DFT results

Formula, Case, Functional, Remark, Result
process ReI3(g) + e⁻ → ReI2(g) + I⁺(g) + 2e⁻, -, CCSD(T)//ωB97X-D3(BJ), "not checked against measurements; includes a large, rough spin-orbit shift", thermochemical reaction threshold ΔE(0 K) 12.27 eV
a Si dangling bond (backed by three N) near the interface of Si3N4 on the polar faces of GaN, "1.0 Å into the amorphous Si3N4 from interface 2, the N face, (000-1), of GaN against Si3N4, total charge 0, reaction: Si-H → bare Si + H on a nearby anion", r²SCAN + harmonic transition-state theory, one path at one site in one model; the bonds that change differ from those named; only H's modes are counted; no tunnelling; not checked against measurements, hydrogen-to-deuterium isotope effect on the forward reaction rate at 125 °C 2.2; hydrogen-to-deuterium isotope effect on the forward reaction rate at 400 °C 1.7; reverse H/D kinetic isotope effect at 125 °C 3.9; reverse H/D kinetic isotope effect at 400 °C 2.4
C14 Laves phase Re2Sc, structure optimized with r2SCAN, r²SCAN, -, "resistivity–mean free path product for transport along a, constant-λ approximation 14.3 ×10⁻¹⁶ Ω m²; ρ₀λ product along c (constant mean free path approximation) 9.84 ×10⁻¹⁶ Ω m²; resistivity-mean free path product ρλ in the constant-λ approximation (from the orientationally averaged conductivity) 12.4 ×10⁻¹⁶ Ω m²"
isolated neutral Se–Mo atom pair, for the lowest-energy unrestricted determinant found, scalar-relativistic r²SCAN, -, Nα − Nβ at R = 2 Å 4; Nα − Nβ at R = 2.2 Å 4